| Compound | Symmetry | System | Theory | Remark | Result |
|---|---|---|---|---|---|
| HfZrO4 | Pc | F on O's site next to W on Hf's site, polar orthorhombic phase, Hf and Zr in alternate (001) planes, charge 0, spin 3/2, on the O site with 2 Hf and 1 Zr at a mean 2.11 Å, about C1 symmetry, nucleus: Zr with 7 O at 2.04 to 2.29 Å, 3.42 Å from the atom with the most spin | HSE06 | hardly checked against measurements for such a metal; the isotropic part is numerically unsure by about 3 MHz; the isotropic part lacks core polarization | smallest-magnitude principal value of the ⁹¹Zr hyperfine tensor -4.38 MHz; A(⁹¹Zr) principal value (middle in magnitude) -4.93 MHz; largest-magnitude principal value of the ⁹¹Zr hyperfine tensor -5.59 MHz |
| the gas-phase dissociation MgCp(NEt2) → MgCp + NEt2 | - | - | ωB97M-V//ωB97X-D3(BJ) | not checked against measurements | bond dissociation energy at 0 K 3.10 eV |
| amorphous 1:4:1 indium-gallium-zinc oxide | - | O atom (bonded to 1 In and 2 Ga; 3.71 Å from the defect) at interstitial H (charge -1; as a hydroxyl; nearest metals Ga at 2.5 Å, Zn at 2.7 Å, In at 2.7 Å, Ga at 3.0 Å and In at 3.0 Å) | LAK on r2SCAN geometries | such values missed their lab check; a learned potential made the glass; it may ionize in a larger cell; metals trap two of the electrons, and in HSE06 such forms are almost never as stable as charge +1; includes a lasting rearrangement of the glass | ¹⁷O NMR quadrupolar coupling parameter C_Q 4.83 MHz |
| wurtzite GaN | #186 | W_{Ga} center, charge +2, spin 1/2, about Cs symmetry, nucleus: Ga with 4 N at 1.91 to 2.06 Å, 3.2 Å from the atom with the most spin, mean of 2 alike | HSE06 | the isotropic part lacks core polarization | isotropic hyperfine parameter a(⁶⁹Ga) 28.7 MHz; b(⁶⁹Ga) (axial hf term, A∥ = a + 2b) 1.30 MHz |
| free-standing (101)-cut membrane of rutile-structured GeO2 (P42/mnm) comprising 6 cationic layers | - | 2×1 cell, 1 × (O → 2 Cl) on each face, 46 Å² cell | one-shot HSE06 on r2SCAN+rVV10 orbitals and geometries | not checked against measurements | specific surface energy (mean of both faces, relative to the crystal and free HCl and H2O at 0 K) 1.17 J m-2; excess energy over bulk rutile (P42/mnm) and free HCl and H2O at 0 K 282.3 meV per cation; ΔE_rxn per O exchanged for 2 Cl (clean-slab reference, HCl consumed, H2O formed, negative if favored) -1.244 eV; ionisation energy change ΔIE from the bare film (bulk band-edge reference, two-face average) 0.55 eV |
| zinc-blende Si0.5Ge0.5 | - | Ag_{Si} center, chemically ordered alloy, total spin moment of 2 μ_B in the -1 charge state and 1 μ_B in the -2 charge state | HISS | the spin is unsure; such values missed their lab check | vertical photoluminescence energy for electron capture at charge -1 0.16 eV; Franck-Condon photoionization energy for electron release from charge -2 0.41 eV; vertical transition energy for radiative hole capture, initial charge state -2 0.94 eV; vertical optical ionization energy, hole to the valence band, initial charge state -1 1.19 eV |
| bare Ir(111) | - | band of the antisymmetric C-H stretch of CH3 bonded to Ir (2 modes per cell) at the reacting site before the step Me* + H* → CH4 (earlier: CH4 dissociates at a bond to H), 1.0 nm² cell | PBEsol | such values missed their lab check in r2SCAN+rVV10 | harmonic freq. (intensity-weighted avg.) 3043 cm⁻¹ |
| aqueous conversion of [RuO3(C2H5NO2)(H2O)] (trigonal bipyramidal, triplet, ligand bound by 1 amine N, protonated at carboxyl O) to [RuO2(C2H4NO2)(OH)(H2O)] (octahedral, singlet, ligand bound by 1 amine N and 1 carboxyl O) | - | balanced by liquid water; ligand, in any protonation state: glycinate | r2SCAN-D4/SMD//B3LYP-D4 with no outer waters | not checked against measurements | standard Gibbs free energy change at 25 °C 3.7 kJ/mol |
| ferroelectric orthorhombic HfO2 | - | In_{Hf} center, charge +1, spin 1, about C1 symmetry, nucleus: In with 7 O at 2.06 to 2.44 Å, part of the defect, 2.33 Å from the atom with the most spin | r2SCAN on HSE06 geometries | a lower, rearranged state exists; the electron may be partly the host's own; the isotropic part lacks core polarization | isotropic part of the ¹¹⁵In hyperfine interaction -84.6 MHz; axial component of the ¹¹⁵In hyperfine tensor, (A∥ − a_iso)/2 0.90 MHz |
| bare, unpassivated (0001) surface of the α polymorph of Al2O3 | - | Si atom (in Cl2Si; bonded to 2 Cl, and to 3 O of the surface) of the adsorbed product of the step SiCl3* → SiCl2* + Cl* (earlier: Si2Cl6 dissociates at its bond to SiCl3; SiCl3 = trichlorosilyl), surface coverage 0.73 nm⁻² | r2SCAN ΔSCF on r2SCAN+rVV10 geometries | its lab check passed, but had no case like this; the product may have lower forms; less sure, as electrons probably drifted into a level that the hole pulls down | binding energy E_b of the silicon 2p3/2 level with respect to the vacuum level of the surface without adsorbates (calibrated to one measured line) 108.90 eV |
| α-quartz SiO2(10-10) surface with 7.6 vicinal silanols/nm² | - | band of the Si-O stretch of OH bonded to Si (mixed with the motion of the slab's own bonds; the 3rd highest in wavenumber of 3 such; one mode per cell) at the reacting site after the step O-H* + HfCl4 → O-HfCl3* + HCl, supercell cross-section 1.3 nm² | rev-vdW-DF2 | such values missed their lab check in r2SCAN+rVV10; the product may have lower forms | harmonic frequency 841 cm⁻¹ |
| polar orthorhombic (Pca21) HfO2 with Y on 6.25% of the cation sites and compensating vacancies on 1.56% of the O sites | - | (111) film at -1% biaxial strain, one quasi-random Hf30Y2O63 cell, uniform polarization reversal with the polar and spacer layers swapping roles | r2SCAN+rVV10 | this method missed its lab check; real films switch at far lower fields | intrinsic coercive field from the maximum slope of the switching path, forward 14.6 MV/cm; backward-switching intrinsic E_c, from the steepest gradient of the energy–polarization path 11.7 MV/cm |
| α-In2Se3-type single layer of AlGaS2Se whose five atomic planes run S, Al, Se, Ga, S from the bottom up | - | vs. polar structure (tetrahedral metal below), AbCaB phase with octahedral metals and centred middle anion, lattice relaxed separately | r²SCAN | not checked against measurements | relative energy (polar phase set to zero) 42.25 meV per 5-atom cell |
| isolated Fe adatom at the A-type step (square microfacet) of Cu(111) | - | - | transition-state theory on r2SCAN+rVV10 | this method missed its lab check on barriers; the prefactor is assumed, and may be tenfold off | exchange-mediated step-descent rate per path, 25 °C 1.4e+06 s⁻¹; exchange-mediated step-descent rate per path, 100 °C 2.4e+07 s⁻¹; exchange-mediated step-descent rate per path, 250 °C 6.3e+08 s⁻¹; exchange-mediated step-descent rate per path, 400 °C 3.9e+09 s⁻¹ |
| strontium-doped monoclinic HfO2, S.G. P21/c, 3.12% cation-site doping, O-site vacancies 1.56% compensating and 1.56% uncompensated | - | zero stress, one Hf31SrO62 special quasirandom structure (SQS) | r2SCAN+rVV10 | - | mass density ρ 9.991 g/cm3; effective polar phonon frequency ω_eff 342 cm⁻¹ |
| polar o-HfO2 with 12.5% of the cations replaced by La, placed by filling adjacent cation planes normal to its b axis in turn, and 3.12% of the O sites vacant for compensation | - | unstrained Hf28La4O62 supercell | HSE06 | not checked against measurements | ⟨ε_∞⟩ 4.34 |
| decomposition of *CCHC to *CHC and *C on O-modified Rh(211) (O adatom coverage 19.7 nm⁻²) | - | cell cross-section 1.07 nm^2 | r2SCAN+rVV10//rev-vdW-DF2 | the same calculation in rev-vdW-DF2 missed its lab check on clean surfaces' barriers; the surface itself rearranges; the energy of spin polarization is rev-vdW-DF2's; the layer rearranges into a higher form than its reference, and a lower one may exist; may include a further rebuilding of the surface; the slab's lower magnetic state isn't used | barrier height from the adsorbed reactant to the transition state 2.24 eV |
| the reaction H2* + O* → OH* + H* on Si-terminated Mo3Si(110) precovered with 14.8 O per nm² | - | 1.35 nm² cell | rev-vdW-DF2 | the layer has a lower arrangement that the search missed; the surface itself rearranges | breaking H–H bond length in the transition state 0.89 angstrom; d_TS(H-O), forming bond 1.38 angstrom; magnitude of the imaginary frequency at the transition state in the rigid-slab approximation 586 cm⁻¹; net Bader charge of the adsorbate at the transition state -1.26 e |
| gallium zinc oxide (amorphous, 1 Ga per 1 Zn) | - | O atom (bonded to 3 Ga and 1 Zn; to 2 Ga and 1 Zn without the defect; 3.81 Å from the defect) at interstitial H (charge -1; as a hydroxyl; nearest metals Zn at 2.6 Å, Ga at 2.6 Å, Zn at 2.7 Å, Zn at 2.8 Å and Ga at 2.9 Å) | r²SCAN | not checked against measurements; a learned potential made the glass; metals trap two of the electrons; without the cell's charged background, about 0.2 eV higher per unit of positive charge; with the core hole its sign may differ | initial-state contribution to the O 1s binding energy shift from the average over O atoms in the defect-free film -0.27 eV; change in the atom's initial-state O 1s binding energy on introducing the defect 0.08 eV |
| amorphous In-Zn oxide (In:Zn = 1:5) | - | H on metal at interstitial H (charge -1) | r²SCAN | such values missed their lab check, which had only other elements; a learned potential made the glass; some sites aren't minima in HSE06; some sites include a lasting rearrangement of the glass; most sites probably have a lower form | average absolute quadrupolar coupling constant C_Q of H-2, 6 sites bonded to 3 Zn 0.055 MHz |
| clean InP(110) slab | - | O atom (bonded to C, and to In of the surface) of intact adsorbed HCOOH, surface coverage 0.68 nm⁻² | r2SCAN ΔSCF on r2SCAN+rVV10 geometries | its lab check passed, but had no case like this; less sure, as electrons probably drifted into a level that the hole pulls down | binding energy E_b of the oxygen 1s level with respect to the vacuum level of the surface without adsorbates (calibrated to one measured line) 537.66 eV |
| monoclinic ZrO2 | - | (Ge_{Zr}–Ti_{Zr}) defect complex, charge state 0 | r²SCAN | such values missed their lab check | initial-state ΔBE(O 1s) vs. defect-free crystal (single atom at r = 3.1 Å from defect center) 0.24 eV; initial-state ΔBE(O 1s) vs. defect-free crystal (single atom at r = 3.4 Å from defect center) -0.70 eV; initial-state O 1s core-level binding energy shift relative to pristine bulk for an atom 3.8 Å from the defect center (3rd highest value among 3 inequivalent site types at that distance) 0.09 eV; initial-state O 1s core-level binding energy shift relative to the pristine crystal for an atom 3.8 Å from the defect center (2nd highest value among 3 inequivalent site types at that distance) 0.21 eV; initial-state ΔE_B(O 1s), defective minus perfect crystal, for a single atom 3.8 Å from the defect centre (highest signed value of 3 site types there) 0.53 eV; initial-state ΔBE(O 1s) vs. defect-free crystal (single atom at r = 4.1 Å from defect center) -0.08 eV |
| am-Ga2O3 | - | O atom (bonded to 3 Ga; 2.62 Å from the defect) at an O vacancy (charge 0; the missing O was bonded to 3 Ga; nearest metals Ga at 1.4 Å, Ga at 1.8 Å, Ga at 2.2 Å, Ga at 2.8 Å and Ga at 3.0 Å) | r²SCAN | not checked against measurements; a learned potential made the glass; with the core hole its sign may differ | initial-state contribution to the O 1s binding energy shift from the average over O atoms in the defect-free film 0.39 eV; change in the atom's initial-state O 1s binding energy on introducing the defect 0.09 eV |
| Ni(CH2CHCH2)2* dissociation to Ni(CH2CHCH2)(CH2CCH2)* + H* on the (111) face of Si-terminated NiSi2 carrying 2.6 N(CH3)2 per nm² | - | cell cross-section 1.15 nm^2 | rev-vdW-DF2 | this method missed its lab check on clean surfaces' barriers; the barrier may be too low, as DFT didn't follow the whole path | barrier height from the adsorbed reactant to the transition state 1.54 eV; transition-state energy relative to the gas-phase reactant -0.58 eV; ΔE_a,app (covered − clean), with gas-phase reference states 0.89 eV |